{"compound": "KAgSe", "space_group": "P4/nmm, #129", "method": "r2SCAN", "ΔH_f [eV per atom]": -0.80}